Calculated properties

With TASK, we obtain for N on O's site near the interface of amorphous Al2O3 on amorphous InGaZn4O7 (6.4 Å into the amorphous InGaZn4O7 from interface 1, at a site bonded to 1 Ga + 1 In + 2 Zn) (remark: one site in one model; a metastable level in HSE06; the glass itself may hold the carrier; the same calculation in HSE06 missed its lab check) a thermodynamic charge-state transition energy (0/-1) measured from the valence band top of amorphous InGaZn4O7 of 0.18 eV. With HSE06 on r²SCAN geometries, we obtain for an O atom (bonded to 3 Ga; 3.74 Å from the defect) at an O vacancy holding two H (charge 0; as two H on metals; the missing O was bonded to 3 Ga; nearest metals Ga at 1.7 Å, Ga at 1.9 Å, Ga at 2.3 Å, Ga at 3.3 Å and Ga at 3.4 Å) in amorphous ternary oxide containing gallium and zinc in a mole ratio of 5 to 1 (remark: such values missed their lab check; a learned potential made the glass) a ¹⁷O NMR quadrupolar coupling parameter C_Q of 3.59 MHz. With r²SCAN, we obtain for an In atom (bonded to 6 O; 4.00 Å from the defect) at an O vacancy with one H 3.2 Å away (charge -1; as H on metal; the missing O was bonded to 4 Zn; the metals nearest to the vacant site are Zn at 1.5 Å, Zn at 1.6 Å, Zn at 2.0 Å, Zn at 2.7 Å and Zn at 3.2 Å) in amorphous ternary oxide containing indium and zinc in a mole ratio of 1 to 3 (remark: such values missed their lab check, which had only other elements; a learned potential made the glass; it may ionize in a larger cell; metals trap two of the electrons, and in HSE06 such forms are almost never as stable as charge +1) a QCC C_Q for In-115 of -155 MHz and an EFG asymmetry parameter η of 0.63. Calculations on an N atom (bonded to 2 C and Sn, and to Zr of the surface; one of 2 alike) of intact adsorbed Sn(NMe2)4 on clean m-ZrO2(-111) (coverage 0.75 per nm²) with HSE06 ΔSCF on r²SCAN+rVV10 geometries (remark: not checked against measurements) yield a ΔEB(N 1s) vs. gas-phase Sn[N(CH3)2]4 (N bonded to 2 C and Sn) of -0.39 eV. With TASK, we obtain for an O vacancy with added Cl near the interface of Al2O3 on Si(001) (0.2 Å into the amorphous Al2O3 from interface 1, the upper (001) face of Si against Al2O3) (remark: one site in one model; shallow levels aren't counted) a charge state of lowest formation energy with EF at the silicon valence band edge of 1 e and an equilibrium charge state at EF = EC in Si of -1 e. With r²SCAN+rVV10, we obtain for a short-circuited Rh(111)/wurtzite Al0.86B0.14N(0001)/Rh(111) capacitor (8 cation planes thick, ordered alloy with zigzag chains of the rarer cation, fcc Rh strained to fit the film, abrupt single-domain model) (remark: not checked against measurements) an out-of-plane polarization change ΔPz from the layered hexagonal phase to the film-center structure at zero field of 135.8 μC/cm2, a D at the film center of 133.6 μC/cm2, an out-of-plane strain ε33 at the film's midplane (reference: bulk at the same in-plane lattice) of -0.2 % and a mean bulk cation–anion polar displacement along the out-of-plane direction of 0.56 Å. Calculations on an O atom (bonded to 2 Ga and 1 Zn; 3.28 Å from the defect) at interstitial H (charge -1; as a hydroxyl; nearest metals Zn at 2.5 Å, Ga at 2.6 Å, Ga at 2.6 Å, Zn at 2.7 Å and Zn at 2.9 Å) in amorphous ternary oxide containing gallium and zinc in a mole ratio of 1 to 1 with r²SCAN (remark: not checked against measurements; a learned potential made the glass; metals trap two of the electrons; without the cell's charged background, about 0.2 eV higher per unit of positive charge; with the core hole its sign may differ) yield an initial-state ΔBE(O 1s) vs. the O mean in the defect-free film of -0.30 eV and an initial-state ΔBE(O 1s) vs. the same atom without the defect of -0.48 eV. Calculations on K_Ga in β-Ga2O3 [C2/m, No. 12] (charge +1, spin 3/2, on the Ga site with 4 O at a mean 1.84 Å, about C1 symmetry) with r²SCAN on HSE06 geometries (remark: a lower, rearranged state exists) yield a total gallium spin population of -0.06 electrons, a total potassium spin population of 0.05 electrons and a total oxygen spin population of 3.01 electrons. Calculations on substitutional copper (Cu_In) near the interface in an amorphous HfO2-on-In3GaZn2O8 stack, both layers amorphous (0.6 Å into the amorphous In3GaZn2O8 from interface 2, at a site bonded to 6 O) with r²SCAN (remark: one site in one model; includes a wider rearrangement of the stack; involves a charge at which the stack's own anions bond to each other; not converged with the cell's size) yield a spacing of the (q/q−1) and (q+1/q) charge transition levels, U_eff = ε(q/q−1) − ε(q+1/q), at q = 0 of 1.44 eV. Calculations on atomic N on the H-terminated Ge(110) surface, with every outermost Ge atom capped by one H (coverage 0.74 per nm², reacted: NH2 (with H2 from the surface, on Ge)) with HSE06-D3//r²SCAN+rVV10 (remark: not checked against measurements; other products may be lower) yield an adsorption energy of the reacted state relative to the gas-phase molecule (negative if exothermic) of -4.90 eV. Calculations on the reaction O-H* + Cu(dmap)2 → O-Cu(dmap)* + Hdmap (first ligand exchange; dmap = 1-dimethylamino-2-propoxo) on hydroxylated α-Al2O3(0001) with 15.3 bridging OH/nm² (1.37 nm² cell) with r²SCAN+rVV10 yield a TS distance between the H and O atoms that become bonded of 1.32 Å, a TS distance between the Cu and O atoms that become bonded of 1.93 Å, a d(O–H) at the TS (bond cleaved) of 1.12 Å, a d(Cu–O) at the TS (bond cleaved) of 1.96 Å, a d(Cu–N) at the TS (bond cleaved) of 2.15 Å and a minimum possible magnitude of the imaginary frequency at the saddle point of 113 1/cm. With PBE0-D3(BJ) on r²SCAN+rVV10 geometries, we obtain for the reaction Si-O + HF → Si-F + H-O of one molecule with one Si-O bond in amorphous Na2Si2O5 (at one 1.64 Å bond picked as typical, with the attacked Si bonded to 4 O, and the leaving O to 2 Si at an angle of 130° to the bond) (remark: a learned potential made the glass) a theoretical Eg(Γ) before the molecule arrives of 5.85 eV, a theoretical Eg (supercell, Γ, pre-reaction complex) of 5.89 eV and a theoretical Γ-point band gap of the product supercell of 5.92 eV. With ωB97M-V with measured sublimation enthalpies and rev-vdW-DF2's formation energy of the solid, we obtain for the reaction CoCp2(g) + SiCl4(g) + 3 H2(g) → CoSi(s) + 2 CpH(g) + 4 HCl(g) (remark: this method missed its lab check) a ΔHr at 298 K of 1.07 eV. Calculations on a Zn_Ga-F_i pair in GaN (in its lowest form at each charge) with DD-r²SCAN (remark: the pair may not be bound; not checked against measurements) yield a lowest of the three principal elastic dipole components, charge -2, Fermi level pinned to the VBM (positive = lattice dilation) of 11.9 eV, a P2 (principal elastic dipole components ordered P1 ≤ P2 ≤ P3, positive = expansive), q = -2, EF = E_VBM of 13.1 eV and an elastic dipole tensor, max. principal value (q = -2, EF at VBM, > 0 for expansion) of 17.0 eV. Calculations on the reaction Si-C + HCl → Si-Cl + H-C of one molecule with one Si-C bond in amorphous SiC:H with a hydrogen content of 42 at.% (simulation cell Si40C44H60) (lowest found in a search over such bonds) with r²SCAN+rVV10 (remark: this method missed its lab check on reaction energies; the glass is a bond-switching model) yield a product-state energy with the free molecule plus empty glass as the zero of energy (negative = more stable) of -1.66 eV. With LAK on r²SCAN geometries, we obtain for a Ga atom (bonded to 4 O at 1.82 to 1.93 Å) in amorphous ternary oxide containing indium and gallium in a mole ratio of 1 to 2 (defect-free, quenched sample 6) (remark: such values missed their lab check; a learned potential made the glass) a ⁷¹Ga C_Q of 24.7 MHz.